DFT results

Within DFT-LDA, Rb2PbCd2Se4 (space group C2/m) is found to have a theoretical minimum direct energy gap of 1.692 eV.
Within HSE06 hybrid DFT, W3MoO12 (space group I4mm) (+2% biaxial strain in the (110) plane, other dimensions held) is found to have a theoretical minimum direct energy gap of 1.431 eV, a strain energy of 9.644 meV per atom and a ⟨σ_∥⟩ (tension positive) of 5.655 GPa.
Within HSE06 hybrid DFT, CsICl6 (space group R-3) (-4.5% biaxial strain in the (0001) plane, other dimensions held) is found to have a theoretical minimum direct energy gap of 3.360 eV, a median energy of optical transitions of 5.891 eV, a strain energy of 7.451 meV per atom and a ⟨σ_∥⟩ (tension positive) of -0.811 GPa.
SiS2 (space group C2221) was studied in AM05, where its theoretical minimum direct energy gap equals 2.716 eV.